1. CaMgGe in P4/nmm: an independent-particle absorption spectrum (r²SCAN, shifted to G0W0's gap) (remark: on G0W0's gap) birefringence at 1064 nm 0.011, refractive index at 1064 nm 3.98
2. Sr2(BH4)I3 in P3m1, wavelength: 1064: crystal optics for second-harmonic generation (r²SCAN's bands, shifted to HSE06's gap) birefringence at 1064 nm 0.072, shortest wavelength generated by phase-matched frequency doubling 387 nm
3. NaInTe2 in I4/mcm: an independent-particle absorption spectrum (r²SCAN+rVV10, shifted to G0W0's gap) (remark: on G0W0's gap) birefringence at 1064 nm 0.317, refractive index at 1064 nm 2.86
4. Cs2BeTiO4 in F-43m, wavelength: 1064: crystal optics for second-harmonic generation (r²SCAN's bands, shifted to HSE06's gap) birefringence at 1064 nm 0.000
5. K2CdSiS4 in I-4, wavelength: 1064: crystal optics for second-harmonic generation (r²SCAN's bands, shifted to HSE06's gap) birefringence at 1064 nm 0.084, shortest wavelength generated by phase-matched frequency doubling 481 nm
6. tetragonal PbTiO3, wavelength: 1064: crystal optics for second-harmonic generation (r²SCAN+rVV10's bands, shifted to HSE06's gap) birefringence at 1064 nm 0.074, shortest wavelength generated by phase-matched frequency doubling 567 nm
7. KNaTeO3 in R3, wavelength: 1064: crystal optics for second-harmonic generation (r²SCAN+rVV10's bands, shifted to HSE06's gap) birefringence at 1064 nm 0.043, shortest wavelength generated by phase-matched frequency doubling 397 nm
8. GaAlN2 in P3m1, wavelength: 1064: crystal optics for second-harmonic generation (r²SCAN+rVV10's bands, shifted to HSE06's gap) birefringence at 1064 nm 0.030, shortest wavelength generated by phase-matched frequency doubling 672 nm
9. RbHg(CO3)F in P-6, wavelength: 1064: crystal optics for second-harmonic generation (r²SCAN's bands, shifted to HSE06's gap) birefringence at 1064 nm 0.109, shortest wavelength generated by phase-matched frequency doubling 382 nm
10. Mg2Si in Fm-3m: an independent-particle absorption spectrum (r²SCAN, shifted to G0W0's gap) (remark: on G0W0's gap) birefringence at 1064 nm 0.000, refractive index at 1064 nm 3.77 [experiment: refractive index = 4 (at 550 nm, approximate value)]
11. LiGaSi2N4 in I-4, wavelength: 1064: crystal optics for second-harmonic generation (r²SCAN+rVV10's bands, shifted to HSE06's gap) birefringence at 1064 nm 0.013
12. PbB2O3F2 in P31m, wavelength: 1064: crystal optics for second-harmonic generation (r²SCAN+rVV10's bands, shifted to HSE06's gap) birefringence at 1064 nm 0.011
13. Li3LaSb2 in P-3m1: an independent-particle absorption spectrum (r²SCAN+rVV10, shifted to G0W0's gap) birefringence at 1064 nm 0.312, refractive index at 1064 nm 4.15, calculated blueshift of the optical absorption onset from the electronic band gap 0.83 eV
14. NaNbO3 in R3c, wavelength: 1064: crystal optics for second-harmonic generation (r²SCAN's bands, shifted to HSE06's gap) birefringence at 1064 nm 0.070, shortest wavelength generated by phase-matched frequency doubling 510 nm